MoNbSe4 (Pmmn, #59), ultrathin sheet, 2 layers thick
functional: PBE+D3(BJ)
WF: 5.50 eV

Co3Se4(001) (C2/m, #12), 5.3 Å thick film
functional: DFT (PBEsol)
surface energy σ: 0.96 J/m²

Tl3SbS3 (R3m, #160), neutral S-on-Sb antisite defect, 28-atom supercell, elemental reference states
functional: DFT (PBEsol)
formation enthalpy: 1.79 eV

Ag2CuSn (P21/m), (010) surface, 4.5 Å film
functional: DFT (LDA)
remark: doubtful: the k-mesh, or the interpolation on it, may be too coarse
average DOS within approximately ±0.2 eV of the Fermi level: 0.439 states/eV per atom

HfPtGe2 (Pmn21)
functional: DFT (PBE)
mean atomic volume: 18.2 A^3/atom

Al2Ni(001) (Immm, #71), 4.0 Å thick film
functional: DFT (PBE)
WF: 4.14 eV

TiSi (Cmmm), (010) surface, 8.2 Å film
functional: WC
average DOS within approximately ±0.2 eV of the Fermi level: 0.878 states/eV per atom

Al3P2As (P3m1), Ge substituting for As, 1 in 4
functional: DFT (PBEsol)
remark: doubtful: it includes the strain energy of another functional's geometry
energy of substitution: 1.75 eV

CdI2-type HfS2, ultrathin sheet, 4 layers thick
functional: vdW-DF-cx
EA: 5.35 eV

YLa3O6 (Pm, #6)
functional: DFT (r2SCAN)
theoretical band gap: 4.24 eV

3R-NbS2, ultrathin sheet, 3 layers thick
functional: DFT (LDA)
average DOS within approximately ±0.2 eV of the Fermi level: 0.827 states/eV per atom

GaBAs2 (R3m, #160), neutral As-on-Ga antisite defect, 28-atom supercell, elemental reference states
functional: DFT (PBE)
formation enthalpy: 1.79 eV

MgCdSe2 (P3m1), neutral Se-on-Mg antisite, 36-atom cell
functional: hybrid DFT (HSE06)
theoretical largest eigenvalue gap in the neighborhood of the Fermi level: 1.994 eV
theoretical HOMO-LUMO gap: 1.994 eV

YSc2In2N5 (Imm2), (010) surface, 7.0 Å film
functional: PET-OMAD-S+D3(BJ) (machine-learned potential)
surface energy σ: 1.55 J/m²

α-MoGe2(010), 6.9 Å thick film
functional: DFT (r2SCAN)
WF: 4.59 eV

MoWTe4 (Pmma, #51), neutral W vacancy, 24-atom supercell, elemental reference states
functional: DFT (r2SCAN)
remark: doubtful: it includes the strain energy of another functional's geometry
formation enthalpy: 2.66 eV